Computed values

compound	space group	case	theory	remark	result	expt.
luzonite-type InGa<sub>3</sub>P<sub>4</sub>(310) surface	No. 215	-	r²SCAN	-	surface energy per unit area 1.0 J m-2	-
zinc blende AlAs	No. 216	-	r2SCAN+rVV10	-	enthalpy of formation -0.6 eV atom⁻¹	formation enthalpy = -116.32 kJ/mol (298.15 K)
Mn<sub>2</sub>CoB<sub>2</sub>(111) surface	No. 65	-	r²SCAN	-	surface energy per unit area 2.5 J m-2	-
MnBO<sub>3</sub>	No. 15	-	r²SCAN	-	atomic volume 9 Å3/atom	-
WMo2O6	P42/mnm	(110) surface	r2SCAN+U	-	surface energy per unit area 1.4 J m-2	-
Sc<sub>2</sub>Ni<sub>2</sub>Pb	No. 65	-	r²SCAN	-	mass density 7.68 g/cm3; decomposition energy (negative if stable) 10 meV per atom; atomization energy per atom 4.53 eV atom⁻¹; Fermi-level density of states 0.62 per eV per atom	-
Mg15Hf48FeN16	Fmm2	-	GGA-PBEsol	-	calculated band gap 0.0 eV	-
Zn<sub>2</sub>GeTe<sub>4</sub>	No. 121	-	r2SCAN+rVV10	-	atomic volume 30 Å3/atom	-
Ca<sub>7</sub>MgZr<sub>12</sub>O<sub>32</sub>	No. 8	-	HSE06	-	calculated band gap 5.4 eV	-
Na6UMo4O18	P-1	-	r²SCAN	-	net magnetic moment μ 0.0 μ_B/atom	-
Ba8Sr7Bi8CdIn8O48	P1	(-111) surface	r²SCAN	may be polar	surface energy per unit area 1.2 J m-2	-
NiBeP(301) surface	No. 62	spin polarization neglected	r²SCAN	-	work function 4.7 eV	-